According to scalar-relativistic r2SCAN, an isolated W⁰–Pt⁰ atom pair (putative electronic ground state) has a highest occupied molecular orbital energy at a separation of 1 Å of -3.98 eV, a highest occupied molecular orbital energy at a separation of 1.1 Å of -4.51 eV, a highest occupied molecular orbital energy at a separation of 1.2 Å of -4.25 eV, a highest occupied molecular orbital energy at a separation of 1.3 Å of -3.95 eV, a highest occupied molecular orbital energy at a separation of 1.4 Å of -3.66 eV and a highest occupied molecular orbital energy at a separation of 1.5 Å of -3.83 eV.
At the scalar-relativistic r2SCAN level, an isolated P⁰–Mn⁰ atom pair (putative electronic ground state) shows a highest occupied molecular orbital energy at a separation of 0.2 Å of -5.27 eV, a highest occupied molecular orbital energy at a separation of 0.25 Å of -3.01 eV, a highest occupied molecular orbital energy at a separation of 0.3 Å of -5.30 eV, a highest occupied molecular orbital energy at a separation of 0.35 Å of -5.28 eV, a highest occupied molecular orbital energy at a separation of 0.4 Å of -5.17 eV and a highest occupied molecular orbital energy at a separation of 0.45 Å of -4.05 eV.